Computed values

| Crystal | Space group | System | Method | Remark | Result |
|---|---|---|---|---|---|
| reaction cyclo[C(CH3)(SiI)CHCHCHCH]* → (MeCp)* + SiI* on Si-terminated ZrSi2(021) (axes c < a < b) | - | - | RPBE//rev-vdW-DF2 | - | activation barrier from the adsorbed reactant 0.17 eV |
| Sc in place of Al paired with Sc in place of Al at the 180° domain wall on (10-10) in wurtzite AlN | - | the zigzag inversion boundary IDB*, charge 0, defect at (0.333, 0.667, 0) and (-0.667, -0.333, 0) of the non-polar parent's cell, one defect per 185 Å² of wall, wall moving held flat | r2SCAN on r2SCAN+rVV10 geometries | not checked against measurements | highest overall climb for the wall to pass the defect (easier direction) 6.085 eV; highest overall climb for the wall to pass the defect (harder direction) 6.085 eV; barrier for the same area of wall without the defect 6.017 eV |
| α-cristobalite SiO$_2$(101) surface with 4.9 single silanol groups per nm² | - | C atom (in a molecule with no bond to the surface; bonded to N and 2 C; C-N 1.37 Å, C-C 1.40 to 1.41 Å) of intact adsorbed benzotriazole, coverage 0.61 per nm² | r2SCAN on r2SCAN+rVV10 geometries | - | Bader charge of C (ground state) 0.49 e; Bader charge of C (with the core hole, counting its charge) -0.83 e; adsorbate's gain of Bader electrons with the core hole (which overstates the charge transfer) 0.08 |
| electron-impact ion-pair formation from gas-phase CoCl$_2$(NH$_3$) giving CoCl(NH$_3$)⁺ and Cl⁻ | - | - | CCSD(T)//ωB97X-D3(BJ) | not checked against measurements | thermochemical threshold energy at 0 K 7.54 eV |
| 4-atom Ag cluster on the bare, p(2×2)-reconstructed Ge(100) surface with buckled dimers | - | lowest form found, unreacted with the surface | DFT (PBEsol) | the same calculation in r2SCAN+rVV10 missed its lab check; may include a change of the surface itself; an atom lies within the surface | energy to detach one atom as an isolated adatom 0.87 eV |
| NH$_2$/NH-terminated amorphous Si$_3$N$_4$ (4.3 NH$_2$/nm², 4.3 NH/nm²) | - | reaction N-H* + HfI4 → N-HfI3* + HI at a full inhibitor layer of acetic acid (bound by AcOH + NH2* → C2H3O2* + NH3; 4.3 per nm²), 1.16 nm² cell, gas at 10 Pa | transition-state theory on ωB97M-V//r2SCAN+rVV10 | not checked against measurements; its edge-sharing tetrahedra may be unusually reactive; one patch of a glass that a learned potential made; the slab has a lower form; with estimated vibrations | Arrhenius activation energy of the reaction from the adsorbed state (250 °C) 1.69 eV; log10 of the rate constant of the reaction from the adsorbed state in s⁻¹ (250 °C) -3.2; log10 of the reverse rate constant in s⁻¹ (250 °C) 9.5; log10 of the reaction probability per collision (250 °C) -5.7 |
| surface step NH$_2$* + O* → NH* + OH* on the Al/Ir-terminated (110) face of IrAl | - | - | harmonic transition-state theory on r2SCAN+rVV10//rev-vdW-DF2 | the same calculation in rev-vdW-DF2 missed its lab check on barriers | log10 of the forward rate constant in s⁻¹ (200 °C, per site at unit coverages) 4.0; log10 of the forward rate constant in s⁻¹ (300 °C, per site at unit coverages) 5.6; log10 of the forward rate constant in s⁻¹ (400 °C, per site at unit coverages) 6.7; log10 of the backward rate constant in s⁻¹ (300 °C, per site at unit coverages) 6.3 |
| sublimation Al3(C4H9O)3Cl6(s) → Al3(C4H9O)3Cl6(g) (C4H9O has SMILES CCCC[O-]) | - | molecular crystal, space group P-1, 4 formula units per primitive cell, an ordered model of a disordered crystal | r2SCAN+rVV10//rev-vdW-DF2 | the same calculation in rev-vdW-DF2 missed its lab check on differences between like compounds | static sublimation energy (no vibrations) 155.6 kJ/mol; sublimation enthalpy at 298 K (estimated as the static energy minus 2RT) 150.7 kJ/mol |
| diamond cubic silicon | Fd$\bar{3}$m | migration of the Co interstitial, path: the lowest for long-range travel, charge 0 | r2SCAN meta-GGA | a rival form or path lies close; this method missed its lab check | migration volume (positive if pressure raises the barrier) 5.0 Å³; slope of the migration barrier with tensile biaxial strain in the (001) plane (minimum over orientations) -55 meV/%; slope of the migration barrier with tensile biaxial strain in the (001) plane (maximum over orientations) -30 meV/%; slope of the migration barrier with tensile strain under uniaxial stress along [110] (minimum over orientations) -32 meV/%; slope of the migration barrier with tensile strain under uniaxial stress along [110] (maximum over orientations) -9 meV/% |
| ZrGeSb | P4/nmm | r2SCAN structure | HSE06 hybrid DFT | - | product ρλ of resistivity and mean free path (constant mean free path, along a) 13.7 ×10⁻¹⁶ Ω m²; product ρλ of resistivity and mean free path (constant mean free path, along c) 63.7 ×10⁻¹⁶ Ω m²; product ρλ of resistivity and mean free path (constant mean free path, from the conductivity's mean over directions) 18.5 ×10⁻¹⁶ Ω m² |
| Li–Si pair (neutral atoms, isolated) | - | lowest electronic state found, relative to the separate atoms | scalar-relativistic Hartree-Fock | not checked against measurements | interaction energy (2 Å apart) -0.780 eV |
| nitrogen substituting for oxygen in amorphous indium gallium zinc oxide (In:Ga:Zn = 2:3:1) | - | at an O site originally bonded to Ga at 1.86 Å, Zn at 2.05 Å, In at 2.10 Å, In at 2.30 Å | HISS | a learned potential made the glass; not checked against measurements, and a related check on crystals missed; a single hole may be bound too weakly; one site in one model | effective correlation energy U -1.10 eV |